{"compound": "NbTaAsP", "space_group": "No. 44", "method": "PBE", "N(E) within ~0.2 eV of EF [states/eV per atom]": 0.161}
{"compound": "Li2CuP", "space_group": "P63/mmc", "method": "PBEsol", "N(E) within ~0.4 eV of EF [states/eV per atom]": 0.084}
{"compound": "AlBNSb(11-20)", "space_group": "No. 160", "system": "6.8 Å thick layer", "method": "PBEsol", "ionization potential [eV]": 4.38}
{"compound": "ZnMgSe2(11-20)", "space_group": "No. 156", "system": "6.1 Å thick layer", "method": "LDA", "EA [eV]": 3.81}
{"compound": "ReMoSe4", "space_group": "No. 8", "method": "rev-vdW-DF2", "lattice parameter a [Å]": 13.23, "b [Å]": 3.255, "length of lattice vector c [Å]": 5.730, "ρ_calc [g cm⁻³]": 8.143, "average nearest-neighbor distance [Å]": 2.523, "conventional unit-cell parameter β [degrees]": 98.69}
{"compound": "In2SeS", "space_group": "No. 6", "system": "freestanding sheet, 1 monolayer", "method": "PET-MAD-S 1.6+D3(BJ) (machine-learned potential)", "energy of cleavage [J/m²]": 0.29}
{"compound": "Pd5PtSi3", "space_group": "No. 38", "method": "PBE", "compression modulus [GPa]": 183}
{"compound": "magnesium plumbide(1 1 0)", "space_group": "No. 225", "system": "14.7 Å thick layer", "method": "PBE", "remark": "doubtful", "work function Φ [eV]": 3.62}
{"compound": "Al2Ga4P3SbAs2", "space_group": "No. 8", "method": "PBEsol", "remark": "doubtful: it includes the strain energy of another functional's geometry", "ΔHf [eV/atom]": -0.33}
{"compound": "rock-salt silver bromide", "space_group": "No. 225", "system": "neutral Ag vacancy defect, 32-atom simulation cell, Ag-rich chemical potentials", "method": "PBEsol", "defect formation enthalpy ΔHf [eV]": 0.06}
{"compound": "InAlGaP3(11-20)", "space_group": "No. 156", "system": "7.9 Å thick layer", "method": "r²SCAN+D3(BJ)-ATM", "surface energy γ [J/m²]": 0.93}
{"compound": "CdI2-type iron(II) iodide", "system": "freestanding sheet, 3-layer slab", "method": "LDA (VWN)", "remark": "not the ground state", "net magnetization [μB/atom]": 1.33}